DFT (r2SCAN) run on Si at the Σ17 (530)[001] STGB in bcc W, W substitutional site, 1.6 Å off the boundary plane, 1 solute/0.88 nm² (remark: this method missed its lab check) finished: segregation energy from a substitutional site in bulk W (negative if bound) = -1.01 eV
r2SCAN+rVV10 run on (0001) face of 4H-SiC with one hydrogen atom bonded to every surface silicon atom, etch step (*C)SiF3 + HF(g) + H2O(g) → *CH + H2O(g) + SiF4(g) (HF breaking the last Si-C back bond, with H2O as the proton's relay; once the site has reacted with 2 HF), cell area 0.98 nm² (remark: this method missed its lab check on barriers; a barrierless path may exist; a higher saddle may lie on the way; a lower path may exist; on the hexagonally stacked one of this polytype's two terraces; the saddle covers only a later part of the step) finished: activation barrier (from the adsorbed state) = 1.26 eV, transition-state energy (relative to the separated reactants) = 0.51 eV
rev-vdW-DF2 run on Ru(EtCp) adsorbed on Ru(10-15) precovered with 11.8 O per nm², 1.35 nm² cell (remark: this method missed its lab check on clean surfaces; an adsorbate's ring lies on the surface, and has nearly left its metal; the search may have missed a lower arrangement of the layer; it binds differently on the clean surface) finished: change in adsorption energy from the clean surface (positive if weaker) = 1.59 eV
HSE06 ΔSCF on r2SCAN+rVV10 geometries run on Si(100)-(2×1), with one Cl on each dimer atom, I atom (in I3Ti; bonded to Ti; one of 3 alike) of reacted TiI4 (split into ClI3Ti (with Cl from the slab, with no bond to the surface) and I (on Si)), coverage 0.85 per nm² (remark: its lab check passed, but had no case like this; other products may be lower; less sure, as electrons probably drifted into a level that the hole pulls down) finished: core-level I 3d5/2 binding energy (from the vacuum level of the adsorbate-free surface, calibrated to one measured line) = 625.50 eV
DFT (r2SCAN) run on Ni-site Zn at the (011) twin boundary in NiSi (MnP structure type), solute at the Ni site with the most free volume, 1 atom per 0.66 nm² (remark: not checked against measurements) finished: segregation energy from a substitutional site in bulk NiSi (negative if bound) = -0.59 eV
rev-vdW-DF2 run on hydroxylated monoclinic HfO2(001), with 7.6 bridging OH per nm², band of the antisymmetric Hf-O stretch of OH bonded to two Hf (mixed with the symmetric Hf-O stretch of OH bonded to two Hf; 2 modes per cell) at the reacting site before the step O-H* + HfCl4 → O-HfCl3* + HCl, 1.1 nm² cell (remark: not checked against measurements; less sure, as it couples to atoms that were held) finished: infrared intensity (per cell, field normal to the surface) = 16 km/mol
rev-vdW-DF2 run on AlCpCl2 adsorbed on Al/Ru-terminated RuAl(110) (remark: an adsorbate's ring lies on the surface, and has nearly left its metal) finished: zero-point energy change on adsorption = -0.04 eV, net Bader charge on the adsorbate = -0.52 e, work function change on adsorption (one adsorbate per 1.01 nm²) = -0.38 eV, highest harmonic wavenumber of the adsorbate = 3082 cm-1
PBEsol ΔSCF on r2SCAN+rVV10 geometries run on bare θ-TaN(0001), ending in Ta, surface Ta atom (bonded to 3 N, and to Cl of the adsorbate; level with the adsorbate-free surface's top heavy atom; one of 6 alike) beside reacted MoCl5 (split into Cl2Mo (on Ta) and 3 × Cl (on Ta)), adsorption density 1.12 nm⁻² (remark: its lab check passed, but had no case like this; the surface is metastable, as it has a lower form; other products may be lower) finished: core-level Ta 4f7/2 binding-energy shift (relative to the substrate's own line) = -0.44 eV
DFT (r2SCAN) run on monoclinic ZrO2 (P21/c), Nb on Zr's site next to Si on Zr's site, charge 0, C1 symmetry, local vibrational mode: the 2nd highest of 2, mainly a stretch of O-Si finished: share of the mode's kinetic energy (on an O 1.65 Å from the defect's Si) = 0.64, share of the mode's kinetic energy (on the defect's Si) = 0.26, share of the mode's kinetic energy (on an O 1.72 Å from the defect's Si) = 0.04
HSE06 ΔSCF on r2SCAN geometries run on In-Ga-Zn oxide (amorphous, 2:1:3 metal atomic ratio), Zn atom (neighbours O at 1.90, 1.91, 2.04, 2.19 and 2.43 Å; nearest metal Zn at 2.58 Å; 2.49 Å from the defect) at interstitial H (charge +1; as a hydroxyl; nearest metals Zn at 2.4 Å, Zn at 2.5 Å, In at 2.5 Å, Ga at 2.7 Å and In at 2.7 Å) (remark: not checked against measurements; a learned potential made the glass; includes a lasting rearrangement of the glass; without the cell's charged background, about 0.2 eV higher per unit of positive charge) finished: core-level Zn 2p binding-energy shift (relative to its element's mean in the defect-free film) = -0.02 eV
optB88-vdW//rev-vdW-DF2 run on reaction 5 Al(CH3CH(CH2)CH3)3(g) + Ni(tmeda)Cl2(g) → NiAl3(s) + 2 AlCl(g) + 11 CH3C(CH2)CH3(g) + 6 CH3CCH(g) + C2H2(g) + 2 HCN(g) + 35/2 H2(g), tmeda: tetramethylethylenediamine (remark: this method missed its lab check, putting depositions too far uphill) finished: electronic reaction energy = 31.10 eV, reaction free energy with each gas at 1 bar (200 °C) = 2.59 eV, reaction free energy with each gas at 1 bar (300 °C) = -2.31 eV, reaction free energy with each gas at 1 bar (400 °C) = -7.24 eV
hybrid DFT (HSE06) run on β-Ga₂O₃ (C2/m), Li–Zr defect pair (Li(Ga)–Zr(Ga)), charge +1, spin 1, on the Ga site with 4 O at a mean 1.84 Å and the Ga site with 6 O at a mean 2.00 Å, about C1 symmetry, nucleus: Zr with 6 O at 2.03 to 2.17 Å, part of the defect, 4.85 Å from the atom with the most spin (remark: the isotropic part is numerically unsure by about 3 MHz; the isotropic part lacks core polarization) finished: isotropic ⁹¹Zr hyperfine coupling a = 0.00 MHz
DFT-PBEsol run on a 3-atom Nb cluster on hydroxylated α-Al2O3(0001), with 15.3 bridging OH per nm², unreacted with the surface (remark: the same calculation in r2SCAN+rVV10 missed its lab check; may include a change of the surface itself; rests on an intact structure that is metastable against reacting with the surface) finished: energy of the heaped or upright form less the flat-lying form = -0.25 eV
r2SCAN ΔSCF on r2SCAN+rVV10 geometries run on GaN(0001), with OH on three in four of the top Ga atoms and H2O on the rest, Si atom (in Cl5Si2; bonded to 2 Cl and Si, and to O of the surface) of the adsorbed product of the step O-H* + Si2Cl6 → O-Si(SiCl3)Cl2* + HCl (SiCl3 = trichlorosilyl), coverage 0.95 per nm² (remark: not checked against measurements; the slab has an unscreened polarization field; the surface is metastable, as it has a lower form; the product may have lower forms) finished: core-level Si 2p3/2 binding-energy shift (relative to Si bonded to 3 Cl and Si in gaseous Si2Cl6) = -2.02 eV, initial-state part of the Si 2p3/2 shift (relative to Si bonded to 3 Cl and Si in gaseous Si2Cl6) = -1.06 eV, final-state (screening) part of the Si 2p3/2 shift (relative to Si bonded to 3 Cl and Si in gaseous Si2Cl6) = -0.96 eV
DFT (r2SCAN) run on amorphous In-Ga oxide (In:Ga = 2:1), In atom (bonded to 5 O; to 6 O without the defect; 2.78 Å from the defect) at interstitial H (charge +1; as a hydroxyl; nearest metals In at 2.5 Å, In at 2.6 Å, In at 2.8 Å, Ga at 2.9 Å and In at 3.0 Å) (remark: such values missed their lab check, which had only other elements; a learned potential made the glass; includes a lasting rearrangement of the glass) finished: quadrupole coupling C_Q of ¹¹⁵In = 234 MHz, field-gradient asymmetry η = 0.44
PBEsol + Landauer transport run on F at the Σ11 (113)[1-10] symmetric tilt grain boundary in fcc Al, substituting for Al, 2.52 solute atoms per nm² (remark: the same calculation in r2SCAN missed its lab check on pure metals' clean boundaries; may not be converged) finished: specific resistance added to the clean boundary's = 0.15 fΩ m², specific resistance = 0.439 fΩ m², mean electron reflection probability = 40.0 %, Landauer conductance per area = 0.9100 ×10¹⁵ S/m²
RPBE at r2SCAN's lattice run on w-AlN, Sc–N defect pair (Sc(Al)–Nᵢ), defect charge +2, near-Cs geometry, strictly C1 finished: bond length N-N (at the defect) = 1.204 Å
optB88-vdW//rev-vdW-DF2 run on CH₃* → CH₂* + H* on Si-terminated PtSi(011) (b < a < c) with 15.8 Si nm⁻² preadsorbed, supercell area of 1.58 nm² (remark: the same calculation in rev-vdW-DF2 missed its lab check on clean surfaces' barriers; the barrier may be too high, as the path starts above the reactants' lowest state; the surface itself rearranges; the search may have missed a lower arrangement of the layer) finished: energy of the transition state less that on the clean surface, both relative to the gas = 0.33 eV
DD-RSH-CAM run on antimonselite (Sb₂Se₃), P interstitial defect (Pᵢ) (remark: this charge state isn't settled) finished: distance from the P atom to its nearest neighbour, Se (charge +3) = 2.21 Å, distance from the P atom to its nearest neighbour, Se (charge +1) = 2.25 Å, distance from the P atom to its nearest neighbour, Se (charge -1) = 2.19 Å, distance from the P atom to its nearest neighbour, Se (charge -3) = 2.30 Å
PBEsol on r2SCAN geometries run on orthorhombic TiSi₂ (Fddd), interstitial Be diffusion, lattice parameters a < b < c (remark: not checked against measurements) finished: migration barrier (along [110]) = 1.46 eV, migration barrier (in all three dimensions) = 1.62 eV, solution energy at the highest saddle (against bulk Be) = 2.45 eV
PBEsol on r2SCAN geometries run on cubic ScAl (Pm-3m), K at the Sc position (K(Sc)), chemical potentials bounded by the elemental phases or spontaneous vacancy formation, competing compounds not considered (remark: not checked against measurements; may not be converged with the cell's size) finished: solution energy (Sc-rich, K from bulk K) = 3.01 eV, solution energy (Al-rich, K from bulk K) = 2.08 eV
LAK on r2SCAN geometries run on amorphous oxide of Ga and Zn in the atomic ratio 1:2, H atom (neighbours Zn at 1.67 Å (which has 3 O), Zn at 1.68 Å (3 O); nearest O at 2.59 and 2.68 Å) at an O vacancy with one H 2.1 Å away (charge 0; as H on metal; the missing O was bonded to 1 Ga and 3 Zn; the metals nearest to the vacant site are Ga at 1.7 Å, Zn at 2.1 Å, Zn at 2.4 Å, Zn at 2.4 Å and Zn at 3.3 Å) (remark: not checked against measurements; a learned potential made the glass; it may ionize in a larger cell; this form is never the stable one in HSE06) finished: isotropic ¹H hyperfine coupling = 16.9 MHz, principal ¹H hyperfine value (smallest in size) = 15.0 MHz, principal ¹H hyperfine value (middle in size) = 15.1 MHz, principal ¹H hyperfine value (largest in size) = 20.5 MHz
DD-r2SCAN run on anatase TiO₂, N at the O position (N(O)), total magnetic moment 1 μB for q = +4 and 2 μB for q = +3, metastable configuration at q = +4 (remark: it has rearranged away from the named sites; one charge is never the lowest (negative U); one vibration describes it poorly; the host also self-traps holes; from an extrapolated curve; such barriers missed their lab check, and real ones can be far lower) finished: Marcus capture barrier (hole capture at charge +3) = 0.04 eV
r2SCAN+rVV10 run on a free-standing (001) film of 6 cation layers cut from polar orthorhombic (Pca21) ZrO2, polar axis c, 1×2 cell, with 2 × (OH⁻ added on the positive face and H⁺ added on the negative face), doped with 2 Gd for Zr and 1 O vacancy per 53 Å² cell, dopants in the outermost cation layer at the polarization's negative face (remark: not checked against measurements; includes a lasting rearrangement of the host; sensitive to the arrangement of H; the k-mesh can miss a band edge; 4f levels left out) finished: ionisation energy (polarization's positive face) = 6.64 eV, ionisation energy (polarization's negative face) = 6.54 eV, electron affinity (polarization's positive face) = 2.65 eV, electron affinity (polarization's negative face) = 2.56 eV, calculated band gap (counting any surface states) = 4.0 eV
RPBE on r2SCAN+rVV10 geometries run on a shorted capacitor of wurtzite Al0.67Sc0.33N (0001) between W(110) electrodes, 8 cation planes thick, ordered alloy with zigzag chains of the rarer cation, bcc W strained to fit the film, abrupt single-domain model, with 1/3 N removed for each outermost cation at its top interface, polarized toward the top interface (remark: not checked against measurements) finished: shift of the top interface's electron barrier from the stoichiometric interface's = -0.34 eV
hybrid DFT (HSE06) run on an N vacancy near the interface of Si3N4 on Si(111), 2.4 Å into the amorphous Si3N4 from interface 1, at a site bonded to 3 Si (remark: one site in one model; one charge is only metastable; the defect moves or rebonds away from this site; this method missed its lab check; includes rebonding) finished: mass-weighted displacement ΔQ between the charge states (0/-1) = 9.3 amu^½ Å
HISS run on HfZrO4 (Pc), Ta on Hf's site next to interstitial H, net spin 1 μB at charge +1 and 0 μB at charge 0, in a metastable form at charge +1 (remark: one charge is never the lowest (negative U); this method missed its lab check) finished: transition level above valence band (+1/0) = 3.79 eV, transition level below conduction band (+1/0) = 2.71 eV
PBEsol ΔSCF on r2SCAN+rVV10 geometries run on bare Co(0001), B atom (bonded to 3 Cl, and to 3 Co of the surface) of intact adsorbed BCl3, coverage 1.19 per nm² (remark: not checked against measurements; at best metastable, as a reacted form is lower) finished: core-level B 1s binding-energy shift (relative to B bonded to 3 Cl in gaseous BCl3, after adding the adsorbate-free surface's work function) = -3.12 eV
RPBE on r2SCAN+rVV10 geometries run on a shorted capacitor of wurtzite AlN (0001) between Ti-ended TiN(111) electrodes, 8 cation planes thick, rock-salt TiN strained to fit the film, abrupt single-domain model, with 2/3 N added for each outermost cation at its top interface, polarized away from the top interface (remark: not checked against measurements; an electrode reconstructed; sensitive to spin in the reference capacitor) finished: shift of the top interface's electron barrier from the stoichiometric interface's = 0.89 eV
G0W0@ωB97X-D3(BJ)//ωB97X-D3(BJ) run on gaseous Pd(PMe3), name: (trimethylphosphine)palladium (remark: not checked against measurements) finished: binding energy of occupied level 1 (counted from the highest, with levels of like energy grouped) = 6.7 eV, binding energy of occupied level 2 (counted from the highest, with levels of like energy grouped) = 7.5 eV, binding energy of occupied level 3 (counted from the highest, with levels of like energy grouped) = 7.9 eV, binding energy of occupied level 4 (counted from the highest, with levels of like energy grouped) = 10.6 eV, binding energy of occupied level 5 (counted from the highest, with levels of like energy grouped) = 11.8 eV, binding energy of occupied level 6 (counted from the highest, with levels of like energy grouped) = 13.6 eV
HSE06+D3(BJ)//r2SCAN+rVV10 run on individual bismuth adatom on the surface of monolayer 1T-SnS₂ (remark: the same calculation in r2SCAN+rVV10 missed its lab check on metal adatoms; the program warned about an electronic state; may depend on the cell and k-mesh) finished: adsorption energy from the free atom (negative if bound) = -1.098 eV
HSE06-D3(BJ)//r2SCAN+rVV10 run on (101) surface of α-cristobalite SiO₂ with 4.9 Q³ silanols per nm², reaction Si-O-H* + LaCp3 → Si-O-La(C5H5)2* + CpH (next cycle's ligand exchange; following O-H* + SiCl4 → O-SiCl3* + HCl and then O-SiCl3* + H2O → O-SiCl2(OH)* + HCl and then O-SiCl2(OH)* + H2O → O-SiCl(OH)2* + HCl and then O-SiCl(OH)2* + H2O → O-Si(OH)3* + HCl; the grafted Si is bonded to one O of the surface), cell area 1.63 nm² (remark: r2SCAN+rVV10 missed its lab check on barriers; the path ends above the lowest product, and the step's own rise may be far lower) finished: overall barrier (largest rise from any state to a later one, desorption included) = 1.00 eV